Calculated properties

* gaseous InBr3(NHMe2)⁺, doublet, in loosely held pieces, cation of: tribromo(dimethylamine)indium: ωB97X-D3(BJ) charge on the In atom from Hirshfeld population analysis (HPA) 0.59 e, algebraically smallest Hirshfeld charge of an individual bromine atom -0.17 e, most positive Hirshfeld charge on a single Br atom -0.09 e, spin population (Hirshfeld) of the indium atom 0.00, lowest Hirshfeld spin population on a single Br atom 0.00, maximum Hirshfeld atomic spin population for Br 0.02
* MgCl2(10-14), reaction Mg* + Cl* + HI(g) → MgI* + HCl(g) at a top Mg atom (originally bonded to 5 Cl), 1.56 nm² cell: ωB97M-V//r2SCAN+rVV10 (remark: not checked against measurements) ligand uptake energy (negative = exothermic) 0.09 eV
* model SiOCH: methylated a-SiO₂, 2.8 Si-CH₃ nm⁻², 1.4 OH nm⁻², (benzene)(1,3-cyclohexadiene)ruthenium adsorbed on a full inhibitor layer of acetic acid (bound by AcOH + OH* → C2H3O2* + H2O; 0.7 per nm²), 1.45 nm² surface unit cell: optB88-vdW//r2SCAN+rVV10 (remark: not checked against measurements; one patch of a glass that a learned potential made; the slab may have a lower form) ΔE_ads for the molecularly adsorbed state (negative = stable) -0.79 eV
* (In, V) co-doped rutile TiO₂ with 1 In and 1 V on Ti sites in 8 formula units, lowest-energy config. found, stress σ = 0, s.g. P1: DD-PBE0 on r2SCAN+rVV10 geometries (remark: not checked against measurements) calculated energy gap 2.96 eV
* the transition state of the gas-phase protolysis Si(CH3)3(N(CH3)2) + HCl → SiCl(CH3)3 + HN(CH3)2, singlet path: ωB97X-D3(BJ) abs(ν_imag) 109 cm⁻¹, overall charge on the first reactant's atoms by Hirshfeld (stockholder) partitioning 0.18 e
* dissociative (e,2e) reaction of gas-phase SbH₂ leading to neutral SbH and the H⁺ ion: B2GP-PLYP-D3(BJ)//ωB97X-D3(BJ) (remark: not checked against measurements) minimum energy thermochemically required for the reaction at 0 K 16.11 eV
* β-silicon nitride, B–C complex (B_Si–C_N), charge +1, spin 1/2, on the N site with 3 Si at a mean 1.73 Å, about C1 symmetry, nucleus: C with 1 N at 1.54 Å and 2 Si at 1.88 Å, part of the defect and with the most spin: DFT-HSE06 smallest-magnitude principal component of the carbon-13 HFC tensor 66.7 MHz, intermediate-magnitude principal value of the ¹³C hyperfine tensor 69.8 MHz, A(¹³C) principal value (largest in magnitude) 282 MHz, core spin-polarisation contribution to the ¹³C Fermi contact term -81.9 MHz
* bare Mo(110) slab, tetrakis(dimethylamido)hafnium adsorbed on a full inhibitor layer of aniline (bound by aniline → C6H6N* + ½ H2; 2.6 per nm²), 1.54 nm² surface unit cell: r2SCAN+rVV10 (remark: not checked against measurements) ΔE_ads for the molecularly adsorbed state (negative = stable) -0.89 eV
* amorphous InGaZnO_x (In/Ga/Zn molar ratio 4/2/3), O atom (bonded to 2 In and 2 Ga at 1.92 to 2.18 Å), sample 1, generated by quenching, no defect introduced: DFT-r2SCAN (remark: such values missed their lab check; a learned potential made the glass) ¹⁷O NMR quadrupolar coupling parameter C_Q 2.84 MHz, quadrupole asymmetry parameter η 0.88
* ScCo2Si2 (I4/mmm): DFT-PBEsol (remark: not checked against measurements) squared Drude plasma frequency (ħω_p)² along a 11.5 eV², cc component of the squared intraband plasma frequency, (ħω_p,cc)² 24.3 eV²
* W(110) (clean surface), C atom (bonded to 3 H and O; one of 4 alike) of intact adsorbed Hf(OMe)4, at a coverage of 0.88/nm²: r2SCAN on r2SCAN+rVV10 geometries atoms-in-molecules (AIM) charge on C in the ground state 0.45 e, net Bader charge of the core-ionized carbon atom, core-hole charge included -0.62 e, screening electrons gained by the adsorbate with the core hole (Bader count, which overstates charge transfer) 0.53, initial-state C 1s CLS range over like atoms (max − min) 0.44 eV
* am-InGaZnO₄, O atom (of a hydroxyl; neighbours Ga at 2.11 Å (which has 5 O), Zn at 2.11 Å (6 O), In at 2.19 Å (5 O); H at 0.969 Å; 0.97 Å from the defect) at interstitial H (charge +1; as a hydroxyl; nearest metals Ga at 2.6 Å, In at 2.6 Å, Zn at 2.6 Å, Zn at 2.9 Å and Ga at 3.2 Å): r2SCAN with half a core hole (remark: such values missed their lab check; a learned potential made the glass; includes a lasting rearrangement of the glass) shift in the O K-edge absorption threshold with respect to the same atom without the defect 1.97 eV, change in oxygen K-edge X-ray absorption centroid energy from that of the same atom without the defect 1.25 eV